Simulation summary

| formula | symmetry | system | method | result |
|---|---|---|---|---|
| La₃TiAl₂O₉ | Cmmm, no. 65 | neutral O vacancy defect (Vac_O) (site 2 of 4), supercell size: 30 atoms | PBEsol+DMFT | maximum long-time d-shell magnetic moment in the paramagnetic phase 0.886 μB; largest instantaneous d-shell moment m_inst 1.409 μB |
| Zr₄VCN₄ | P1, no. 1 | - | r2SCAN | density of electronic states g(E) within roughly 0.4 eV on either side of the Fermi level 0.388 states/eV per atom |